{"formula": "Ca4BiTe2I", "sg": "I4/mmm", "xc": "r2SCAN+rVV10", "enthalpy of formation [eV/atom]": -1.7}
{"formula": "CN3Nb4Ru4", "sg": "I4mm, #107", "xc": "PET-OMat-S (machine-learned potential)", "enthalpy of formation [eV/atom]": -0.5}
{"formula": "Ag4ScY", "sg": "Cmmm, #65", "xc": "r2SCAN meta-GGA", "enthalpy of formation [eV/atom]": -0.3}
{"formula": "Cs2LiSb", "sg": "Cmcm, #63", "xc": "DFT-LDA", "remark": "doubtful: it includes the strain energy of another functional's geometry", "enthalpy of formation [eV/atom]": -0.5}
{"formula": "Ba3Nb4O15Sr2", "sg": "P3m1, #156", "xc": "DFT (PBEsol)", "enthalpy of formation [eV/atom]": -3.1}
{"formula": "ordered Mo0.75W0.25Se2", "sg": "Imm2, #44", "xc": "r2SCAN+D3(BJ)", "enthalpy of formation [eV/atom]": -0.7}
{"formula": "Ba3Ca4PbTe8", "sg": "I4/mmm, #139", "xc": "WC", "remark": "doubtful: it includes the strain energy of another functional's geometry", "enthalpy of formation [eV/atom]": -1.6}
{"formula": "CuGa2Sc2", "sg": "P4/mbm, #127", "xc": "DFT-LDA", "remark": "doubtful: it includes the strain energy of another functional's geometry", "enthalpy of formation [eV/atom]": -0.5}
{"formula": "B2BaIr2", "sg": "I4/mmm, #139", "xc": "PET-MAD-S 1.6 (machine-learned potential)", "enthalpy of formation [eV/atom]": -0.6}
{"formula": "ordered Cs0.2K0.8H", "sg": "C2/m, #12", "xc": "DFT (PBEsol)", "enthalpy of formation [eV/atom]": -0.2}
{"formula": "InN", "sg": "F-43m, #216", "xc": "r2SCAN meta-GGA", "enthalpy of formation [eV/atom]": -0.1, "lab value": "InN (P63mc): formation enthalpy = -4.1 kcal/mol (298.15 K)"}
{"formula": "Fe2Mn2Ni3", "sg": "R3m, #160", "xc": "MACE-MPA-0 (machine-learned potential)", "enthalpy of formation [eV/atom]": 0.0}
{"formula": "NNb3", "sg": "Pnma, #62", "xc": "HSE06 hybrid DFT", "remark": "doubtful: it includes the strain energy of another functional's geometry", "enthalpy of formation [eV/atom]": -0.7}
{"formula": "SnTiV2", "sg": "P42/mmc, #131", "xc": "HSE06 hybrid DFT", "enthalpy of formation [eV/atom]": -0.1}
{"formula": "CdCs2GeS4", "sg": "I-4, #82", "xc": "MACE-MPA-0 (machine-learned potential)", "enthalpy of formation [eV/atom]": -0.8}
{"formula": "Hg2In3Li3S8", "sg": "P-4, #81", "xc": "SevenNet-0 (machine-learned potential)", "enthalpy of formation [eV/atom]": -0.7}
{"formula": "Ga3BP4", "sg": "Pmm2", "xc": "r2SCAN+D3(BJ)", "remark": "doubtful: it includes the strain energy of another functional's geometry", "enthalpy of formation [eV/atom]": -0.4}
{"formula": "Pb7S2Se2Te3", "sg": "P-1", "xc": "AM05", "remark": "doubtful: it includes the strain energy of another functional's geometry", "enthalpy of formation [eV/atom]": -0.5}
{"formula": "InNp2Pd2", "sg": "P4/mbm, #127", "xc": "PET-OMat-S (machine-learned potential)", "remark": "not the ground state", "enthalpy of formation [eV/atom]": -0.2}
{"formula": "BiPtS", "sg": "P213, #198", "xc": "r2SCAN+SOC", "remark": "doubtful: it includes the strain energy of another functional's geometry", "enthalpy of formation [eV/atom]": -0.3}
{"formula": "BaO3Sr3", "sg": "R3m, #160", "xc": "MACE-MPA-0 (machine-learned potential)", "enthalpy of formation [eV/atom]": -2.2}
{"formula": "La3Al2Sn2", "sg": "Immm", "xc": "N12", "remark": "doubtful: it includes the strain energy of another functional's geometry", "enthalpy of formation [eV/atom]": -0.7}
{"formula": "Fe3Ga2Ge4", "sg": "Cmcm, #63", "xc": "HSE06 hybrid DFT", "remark": "doubtful: it includes the strain energy of another functional's geometry", "enthalpy of formation [eV/atom]": 0.2}
{"formula": "ordered Sn0.75Ge0.25SSe", "sg": "Pm, #6", "case": "two-dimensional structure, 1 monolayer", "xc": "PET-OMat-S+D3(BJ) (machine-learned potential)", "enthalpy of formation [eV/atom]": -0.3}
{"formula": "ScBiO3", "sg": "Pnma", "xc": "DFT (PBEsol)", "enthalpy of formation [eV/atom]": -2.4}
{"formula": "TiNb3Co4Cu2", "sg": "Amm2", "xc": "PET-OMat-S (machine-learned potential)", "enthalpy of formation [eV/atom]": -0.1}
{"formula": "Ag2BaO2", "sg": "I41/amd, #141", "xc": "PBEsol+D3(BJ)", "enthalpy of formation [eV/atom]": -1.2}
{"formula": "ordered W1.5Mo0.5Cr", "sg": "P4/mmm, #123", "xc": "DFT (PBEsol)", "enthalpy of formation [eV/atom]": 0.0}
{"formula": "Al3As2Sb", "sg": "P63mc, #186", "xc": "WC", "remark": "doubtful: it includes the strain energy of another functional's geometry", "enthalpy of formation [eV/atom]": -0.3}
{"formula": "Ga2PtZr", "sg": "Pnma, #62", "xc": "r2SCAN meta-GGA", "enthalpy of formation [eV/atom]": -0.8}
{"formula": "ordered ZnS0.2Se0.6Te0.2", "sg": "R3m, #160", "xc": "GAM", "remark": "doubtful: it includes the strain energy of another functional's geometry", "enthalpy of formation [eV/atom]": -0.5}
{"formula": "Ti6Bi2P", "sg": "P-62m", "xc": "AM05", "remark": "doubtful: it includes the strain energy of another functional's geometry", "enthalpy of formation [eV/atom]": -0.5}